First-principles data

BaCu2Si2 (space group I4/mmm)
functional: r²SCAN
CIELAB lightness L*: 69
colour parameter a*: 3
colour coordinate b*: 1
C*: 3

monoclinic BaBeTiO₄ (space group Cm)
functional: r²SCAN
hole eff. mass (b direction): 0.99 m_0
hole mass along the a-axis: 3.5 m_0
hole effective mass m_h* normal to the (001) plane: 12 m_0

tetragonal CePd₆Bi (space group P4/mmm)
functional: r²SCAN
ρλ along the worst axis: 46.6 ×10⁻¹⁶ Ω m²

cubic Fe₃Sb (space group Fm3̄m)
functional: r²SCAN
remark: metallic, and in good metals electrons carry most of the heat
B/G: 3.52
longitudinal sound velocity: 4.55 km/s
transverse wave speed c_T: 2.06 km/s
average sound velocity: 2.33 km/s
T_D: 291 K
minimum lattice thermal conductivity κ_min: 0.85 W m⁻¹ K⁻¹

tetragonal MgTi₅Co₄ (space group P4/mmm)
functional: r²SCAN
number of electrons in occupied 3d states per Ti atom: 3.0
occupied Ti 3d band center relative to the Fermi level: -2.05 eV
number of electrons in occupied 3d states per Co atom: 7.8
occupied Co 3d band center relative to the Fermi level: -2.63 eV

rhombohedral NaH₃F₄ (space group R3̄c)
functional: r²SCAN
first-neighbor distance r(H–F): 1.00 angstrom
first-neighbor distance r(Na–F): 2.32 angstrom

monoclinic Y₅TiN₆ (space group C2/m)
functional: r²SCAN
imaginary dielectric function ε_2 (interband only) at 3 eV: 5.8
imaginary dielectric function ε_2 (interband only) at 5 eV: 6.3

tetragonal Mg₂CuIn₈ (space group P4/mmm)
functional: r²SCAN
partial DOS of Cu 3d states at E_F per eV and Cu atom: 0.10
partial DOS of In 5s states at E_F per eV and In atom: 0.13
partial DOS of In 5p states at E_F per eV and In atom: 0.33

orthorhombic Cr₂UTcO₈ (space group Cmmm)
functional: r2SCAN+U
ΔE_f: -2.45 eV/atom

Zr2Au3Al (space group Fmmm)
functional: r²SCAN
ΔE_f: -0.63 eV/atom

monoclinic KCoVSe₃ (space group P2₁/m)
functional: r²SCAN
energy above the ground-state hull: 9 meV/atom
cohesive energy per atom: 3.88 eV/atom
volumetric mass density: 4.56 g/cm3

hexagonal TiRuP (space group P6̄2m)
functional: r²SCAN
Fermi-level density of states: 0.90 per eV per atom

La2(CN2)NCl (space group Cmmm)
functional: r²SCAN
electron effective mass m_e* along the a direction: 0.91 m_0
electron m* (∥ c): 0.98 m_0
m_e* along b: 1.6 m_0

tetragonal BaMgAu₂Sn (space group I4̄m2)
functional: r²SCAN
Bader partial charge averaged over Ba sites: 1.32 e
Bader partial charge averaged over Mg sites: 1.49 e
Bader partial charge averaged over Au sites: -1.41 e
Bader partial charge averaged over Sn sites: 0.00 e

tetragonal CrPd₉Cu₂ (space group P4/mmm)
functional: r²SCAN
maximum spin moment within an atomic sphere: 3.33 Bohr magnetons

rhombohedral Ni₂Ge₃S₃ (space group R3̄)
functional: r²SCAN
partial DOS of Ni 3d states at E_F per eV and Ni atom: 0.79
partial DOS of Ge 4s states at E_F per eV and Ge atom: 0.13
partial DOS of Ge 4p states at E_F per eV and Ge atom: 0.17
partial DOS of S 3p states at E_F per eV and S atom: 0.19